Simulation summary

According to r2SCAN+rVV10, Hg(AsF₆)F (P2₁/c, No. 14) has a bulk elastic modulus of 17 GPa.

At the r²SCAN level, Zr₄Ir₃Pd (Pm, No. 6) shows a volume-normalized absorption cross section of a small nanosphere in water (400–700 nm) of 11 μm²/μm³ and a volume-normalized absorption cross section of a small nanosphere in water (700–1350 nm) of 5.4 μm²/μm³.

At the r²SCAN level, Hf₂ZrSn (Cmcm, No. 63) shows an electron occupation of the 5d subshell per hafnium atom of 3.1, a Hf 5d-band center vs. EF (occupied states) of -1.63 eV, an electron occupation of the 4d subshell per zirconium atom of 3.0, a Zr 4d-band center vs. EF (occupied states) of -1.53 eV, an electron occupation of the 5s subshell per tin atom of 1.3 and a Sn 5s-band center vs. EF (occupied states) of -7.86 eV.

At the r²SCAN level, LaBi₂O₄Te (P4/mmm, No. 123) shows a nearest-neighbour Bi–O distance of 2.24 Å, a nearest-neighbour La–O distance of 2.49 Å and a nearest-neighbour Bi–Te distance of 3.79 Å.

According to r²SCAN, HfNi₂Sn₂ (P4/nmm, No. 129) has a partial DOS of Hf 5d states at EF per eV and Hf atom of 0.53, a partial DOS of Ni 3d states at EF per eV and Ni atom of 0.32, a partial DOS of Sn 5s states at EF per eV and Sn atom of 0.016 and a partial DOS of Sn 5p states at EF per eV and Sn atom of 0.21.

According to r2SCAN+rVV10, C18H12F4 (P-1) has a ΔE(VB1–VB2) of 1.21 eV.

At the r²SCAN level, CdAsO2F (P21/m) shows a hull distance of 57 meV atom⁻¹, an energy of cohesion of 3.71 eV/atom and a D_calc of 5.40 g/cm³.

At the r²SCAN level, WMo₂NiB₃ (Cmcm, No. 63) shows a C44 of 206 GPa, a C55 of 233 GPa and a C66 of 240 GPa.